Computed values

Calculations on C-for-O substitution in the TiN(001)/a-HfO$_2$/TiN(001) stack (excess O: 5.2 nm⁻²) (topmost electrode plane facing the oxide at interface 1, 1 Hf + 1 Ti ligands, N$_s$ = 8.6×10¹³ cm⁻²) with LAK (remark: one site in one model; the defect moves or rebonds away from this site; includes a wider rearrangement of the stack; only its sign was checked against measurements) yield an electron barrier shift (positive for an increase in effective work function) of -0.14 eV.
With DD-PBE0 on r2SCAN geometries, we obtain for an extra Li atom in porous organosilicate glass (SiCOH) with two methyl groups to three Si (charge +1, Fermi level at mid-gap, mean over cells' lowest sites) (remark: not checked against measurements; the glass is a bond-switching model) an E$_{sol}$ (ref. free Li atom) of -3.68 eV.
With HSE06 on r2SCAN+rVV10 geometries, we obtain for wurtzite Ga0.75Sc0.25N with O on 6.25% of the anion sites and compensating vacancies on 2.08% of the cation sites (stress-free, one quasi-random Ga35Sc12N45O3 cell, lowest unconstrained path found for polarization reversal in 48 formula units) (remark: not checked against measurements) a ΔE$_{sw}$ (switching barrier) of 85.8 meV per formula unit.
With r2SCAN meta-GGA, we obtain for nitrogen incorporated in place of oxygen in an amorphous Ga-Zn-O network (Ga-to-Zn ratio of 1 to 2) (on the site of a host O formerly bound to Zn (1.96 Å), Zn (1.97 Å), Zn (1.99 Å) and Zn (2.00 Å)) (remark: a learned potential made the glass; not checked against measurements, and a related check on crystals missed; one site in one model) a (+1/-1) transition level above the valence band of 0.48 eV.
With GGA-PBEsol, we obtain for perovskite-structured GdScO$_3$ (Pnma phase, no external stress, a ≤ b ≤ c in pseudocubic notation) a lattice parameter along the a axis of 3.940 angstrom, a length of lattice vector b of 3.940 angstrom, a lattice constant c of 3.942 angstrom and a unit-cell volume per formula unit (V/Z) of 61.12 Å3.
With DD-PBE0 on HSE06 geometries, we obtain for a complex of an O vacancy defect and La replacing Hf (v$_{O}$–La$_{Hf}$) in monoclinic HfO$_2$ (q = +2, S = 1/2, 3-fold coordinated O site with a mean Hf–O distance of 2.08 Å, approximate C1 symmetry) a N↑ − N↓ summed over all Hf atoms of -0.04 electrons, a N↑ − N↓ summed over all La atoms of 0.00 electrons and a N↑ − N↓ summed over all O atoms of 1.04 electrons.
With r2SCAN+rVV10, we obtain for an F atom (bonded to Mo, and to Ir of the surface; one of 3 alike) of intact adsorbed MoF6 on bare Ir(111) (coverage 0.98 per nm²) (remark: partly dissociated, with a bond stretched by over 18%) a F–Mo bond length of 2.14 angstrom, an adsorbate–surface F–Ir bond length of 2.12 angstrom and a height z (z = 0 at the top heavy atom of the adsorbate-free surface) of 2.1 angstrom.
Calculations on a Pca2_1 Hf$_{0.5}$Zr$_{0.5}$O$_2$(111) ferroelectric capacitor with Rh(111) electrodes under short-circuit boundary conditions (single-domain ordered-alloy film of 8 cation layers, abrupt interfaces, fcc-Rh coherently strained to the film, cubic fluorite as the polarization reference) with TASK on r2SCAN+rVV10 geometries (remark: the same calculation in r2SCAN+rVV10 missed its lab check; includes any change in the interface's bonding) yield a Δφ$_{Bn}$ on switching P from pointing toward the electrode to pointing away from it of -0.12 eV.
Calculations on the initial uptake of (tert-butyl)phosphine with no inhibitor on Si(100)-(2×1):Cl with one Cl per dimer atom versus amorphous SiO$_2$ with 4.1 OH nm⁻² (precursor pressure at the surface 10 Pa) with transition-state theory on optB88-vdW//r2SCAN+rVV10 (no better than guessing on published processes) (remark: r2SCAN+rVV10 missed its lab check on sticking probabilities; first steps on ideal surfaces, not a film's selectivity; one patch of a glass that a learned potential made; the limits are for a further step that takes 1 s or no time; the slab has a lower form; this approach missed its lab check on selectivity; uptake on Cl-terminated Si is rough; uptake on SiO2 may be too low) yield a log10 relative uptake rate (Cl-terminated Si vs. SiO$_2$, 400 °C, lower limit) of 5.9, a log10 relative uptake rate (Cl-terminated Si vs. SiO$_2$, 500 °C, lower limit) of 5.1, an upper limit of log10 selectivity (ratio of uptake rates) for Cl-terminated Si over SiO$_2$ at 400 °C of 7.2 and an upper limit of log10 selectivity (ratio of uptake rates) for Cl-terminated Si over SiO$_2$ at 500 °C of 6.2.
Calculations on the adsorbed product of the step O-HfI3* + H2S → O-HfI2(SH)* + HI (earlier: HfI4 binds at O-H and loses I as HI) on hydroxylated α-cristobalite SiO$_2$(101) (single silanols, 4.9 OH/nm²) (adsorbate coverage of 0.61 per nm²) with r2SCAN on r2SCAN+rVV10 geometries (remark: the product may have lower forms) yield an adsorbate-induced vacuum level shift relative to the adsorbate-free surface of 0.38 eV.
With transition-state theory on ωB97M(2)//PBE0-D3(BJ), we obtain for the gas-phase reaction Ge(OEt)4 + H2S → Ge(OEt)3(SH) + EtOH (remark: not checked against measurements; the barrier from the reactants' complex may be much higher) a log10(k$_{obs}$/s⁻¹) under pseudo-first-order conditions, 100 Pa co-reactant, 200 °C of -6.9, a log10(k$_{obs}$/s⁻¹) under pseudo-first-order conditions, 100 Pa co-reactant, 300 °C of -5.3 and a log10(k$_{obs}$/s⁻¹) under pseudo-first-order conditions, 100 Pa co-reactant, 400 °C of -4.2.
With r2SCAN+rVV10//rev-vdW-DF2, we obtain for Rh(acac)3 on Rh(111) with 15.9 preadsorbed Si atoms per nm² (1.57 nm² cell, acac: acetylacetonate) (remark: the same calculation in rev-vdW-DF2 missed its lab check on clean surfaces; the slab's lower magnetic state isn't used; it binds differently on the clean surface) a change in adsorption energy relative to the clean surface (positive = weaker binding) of 2.56 eV.
Calculations on a bilayer of H-WSTe (S-W-Te from the bottom) on WSe2 in AbA BaB stacking (sites lettered from the bottom, anions in capitals, strained to a common lattice) with optB86b-vdW (remark: not checked against measurements; sensitive to the choice of valence shells) yield an interlayer gap Δz between the interfacial atomic planes of 3.108 angstrom.
With GGA-PBEsol, we obtain for the Σ53 (720)[001] symmetric tilt grain boundary in diamond-cubic Si (remark: not checked against measurements) a grain-boundary energy, γ$_{GB}$ of 0.515 J m-2.
With r2SCAN ΔSCF, we obtain for an In atom (neighbours O at 2.11, 2.14, 2.15, 2.21, 2.34 and 2.40 Å; nearest metal In at 3.24 Å; 2.05 Å from the defect) at an O vacancy (charge +2; the missing O was bonded to 2 In and 1 Ga; nearest metals In at 2.1 Å, Ga at 2.4 Å, In at 2.8 Å, In at 3.1 Å and In at 3.5 Å) in a-In-Ga-O (cation ratio In:Ga = 3:1) (remark: not checked against measurements; a learned potential made the glass; includes a lasting rearrangement of the glass; without the cell's charged background, about 0.2 eV higher per unit of positive charge) an In 3d binding energy relative to the average for indium in the defect-free film of 0.36 eV.
Calculations on near-interface regular In–O bond, a-Al$_2$O$_3$ on a-InGaZnO$_4$ (2.0 Å into the amorphous InGaZnO4 from interface 1, total charge 0, reaction: In-O + H2O → In-OH + H-O) with r2SCAN meta-GGA (remark: one path at one site in one model; the bonds that change differ from those named; not checked against measurements) yield a barrier for the forward reaction of 0.26 eV, a reverse reaction barrier of 0.42 eV and a reaction energy, ΔE of -0.16 eV.
With TASK on r2SCAN+rVV10 geometries, we obtain for a short-circuited metal-ferroelectric-metal capacitor of P4mm PbTiO$_3$(001) with RuO$_2$-terminated SrRuO$_3$(001) as the metal (17 cation planes thick, ending in PbO, cubic perovskite SrRuO3 strained to fit the film, abrupt single-domain model, with Ba in place of all the outermost cations at its top interface, polarized away from the top interface) (remark: the same calculation in HSE06 missed its lab check; sensitive to spin; a band edge is near the Fermi level in r2SCAN+rVV10, so carriers may spill into the film) an electron Schottky barrier height with polarization pointing away from the interface of 1.90 eV, an electron Schottky barrier height with polarization pointing toward the interface of 0.24 eV, a p-type SBH (polarization away from the interface) of 0.58 eV and a hole Schottky barrier height with polarization pointing toward the interface of 2.23 eV.
Calculations on the gas-phase ligand exchange Mo(N(CH3)2)4 + Al(CH3)2Cl → Mo(N(CH3)2)3Cl + Al(N(CH3)2)(CH3)2 with ωB97X-D3(BJ) yield a r(Mo–Cl) for the bond formed in the first product of 2.31 angstrom, a Mo–Cl Mayer bond order in the first product (new bond) of 0.95, a charge on Mo in the first product from Hirshfeld population analysis of 0.60 e, a newly formed Al–N bond distance in product 2 of 1.78 angstrom, a second-product Mayer bond order for the newly created Al–N bond of 1.14 and a Hirshfeld charge of the aluminum atom in the second product of 0.57 e.
Calculations on the gas-phase reaction Rh(hfac)(cod) + H2 → RhH(cod) + Hhfac (cod: 1,5-cyclooctadiene, hfac: hexafluoroacetylacetonato) with ωB97M-V//PBE0-D3(BJ) (remark: not checked against measurements) yield a ΔH_298K for the reaction of 201.8 kJ mol⁻¹, a G(products) − G(reactants) at 298 K and 1 bar of 175 kJ mol⁻¹, a G(products) − G(reactants) at 500 K and 1 bar of 156 kJ mol⁻¹ and a G(products) − G(reactants) at 700 K and 1 bar of 137 kJ mol⁻¹.
With r2SCAN meta-GGA, we obtain for F$_{i}$ diffusion in bcc W (path: the lowest for long-range travel) (remark: the same calculation in PBEsol missed its lab check) a migration volume ΔV$_m$ = ∂E$_m$/∂P of 0.1 Å3, a lowest slope of migration energy vs. tensile biaxial strain in the (110) plane among hop orientations of -140 meV/%, a rate of change of the diffusion barrier with equibiaxial tensile strain in the (110) plane, highest value over orientations of 26 meV/%, a lower limit over orientations of the slope of hopping barrier versus tensile strain, uniaxial loading along [100] of -76 meV/% and a highest change in migration barrier per unit tensile strain over all orientations, uniaxial stress along [100] of 36 meV/%.
Calculations on gaseous Zn(OH) (name: hydroxozinc) with ωB97M-V//ωB97X-D3(BJ) yield a Zn 4s component of the MO hosting the attached electron after geometry relaxation of the anion of 68 %, an O 2p component of the MO hosting the attached electron after geometry relaxation of the anion of 18 %, a residual weight of the relaxed anion's extra-electron orbital after projecting out the occupied free-atom shells of 11 % and a r.m.s. radius of the attached electron's orbital in the geometry-optimised anion of 2.1 angstrom.
Calculations on the reaction [InF(H$_2$O)$_5$]²⁺ ⇌ [InF(OH)(H$_2$O)$_4$]⁺ + H⁺ in aqueous solution with DLPNO-CCSD(T)/CBS//B3LYP-D4 plus ωB97M-V/SMD solvation with no outer waters and a literature proton hydration energy (remark: the same calculation in ωB97M-V/SMD missed its lab check; the method's mean absolute error on like measurements is 4.4 log units) yield an acidity constant pK_a at 25 °C of 1.9.
Calculations on an O vacancy holding two H in amorphous In-Ga oxide (In:Ga = 1:2) with HISS (remark: a learned potential made the glass; not checked against measurements) yield a SD over sites of the vacancy-filling reaction energy per H atom, H$_2$ gas as source, charge 0 before and 0 after filling, E$_F$ = E$_{CBM}$ of 0.20 eV and a SD over sites of the vacancy-filling reaction energy per H atom, H$_2$ gas as source, charge +2 before and 0 after filling, E$_F$ = E$_{CBM}$ of 0.50 eV.
Calculations on Pd on Mo's site in free-standing monolayer 2H-MoSe2 with rev-vdW-DF2 (remark: a lower bound, as the guest's own compounds aren't counted; not checked against measurements) yield a formation energy in charge state 0, Mo-rich conditions, with Pd in equilibrium with fcc Pd of 3.94 eV and a formation energy in charge state 0, Se-rich conditions, with Pd in equilibrium with fcc Pd of 2.09 eV.